Simulation summary

r2SCAN + spin-orbit coupling gives B2H4O6Sr (space group C2/c, #15) a spin splitting of the valence band of 0.00 meV, a coefficient α of the SOC-induced valence-band spin splitting of 0.00 eV Å, a spin splitting Δ_CB of 0.00 meV and a CB spin-splitting coefficient α of 0.00 eV Å.